Simulation summary

Task: estimate the vdW-DF result for the (101) facet of Cu₄La₅Zn [No. 123] (14.1-Å-thick slab).
Answer: calculated band gap 0.00 eV

Task: estimate the MACE-MPA-0 (machine-learned potential) result for Ga substituting for In (site 1 of 3) in In2S3 [I41/amd] (1 in 16).
Answer: substitution energy 0.13 eV

Q: What does r2SCAN+rVV10 give for a neutral Ti vacancy (14-fold site) in Ti₃W [No. 63] (in the tungsten-rich limit, using a cell of 32 atoms)?
A: The defect formation energy is 2.16 eV.

Task: estimate the r2SCAN meta-GGA result for the (110) surface of VRhNiZn [P4mm] (7.7 Å film).
Answer: mean distance to the nearest neighbour 2.438 Å, distance between the film's outermost nuclei 6.088 Å and shortest distance between two atoms 2.399 Å

Task: estimate the HSE06 hybrid DFT result for the (100) facet of Co₂Ga₂Sr [No. 129] (4.2-Å-thick slab).
Answer: calculated band gap 0.00 eV

Q: What does DFT (PBEsol) give for the (010) surface of Cu2Ni3Sn2 [Cm] (9.7 Å film)?
A: The density of states within about 0.2 eV of the Fermi level is 0.704 states/eV per atom.

Q: What does DFT (PBEsol) give for the (001) surface of Ti5MnIr6 [P2/m] (19.8 Å film) (remark: not the ground state)?
A: The calculated band gap is 0.00 eV.

Task: estimate the DFT-LDA result for the (100) facet of cherepanovite (rhodium monoarsenide) (5.6-Å-thick slab) (remark: doubtful: it includes the strain energy of another functional's geometry).
Answer: surface energy 1.95 J/m2

Q: What does DFT (PBEsol) give for a neutral Cl vacancy in Cl₆KNiRh [No. 149] (supercell of 27 atoms)?
A: The mean outward shift of the defect site's first shell of neighbours is 0.104 Å and the largest shift of a host atom is 0.177 Å.

Task: estimate the DFT (PBEsol) result for the (100) facet of AgAuCaPd [No. 119] (8.3-Å-thick slab).
Answer: work function 3.41 eV

Task: estimate the r2SCAN meta-GGA result for the (100) surface of MgNiSi [P4/nmm] (7.7 Å film).
Answer: surface energy 1.30 J/m2

Task: estimate the HSE06 hybrid DFT result for AlPtZr [No. 189] (remark: doubtful: it includes the strain energy of another functional's geometry).
Answer: energy of formation -1.21 eV/atom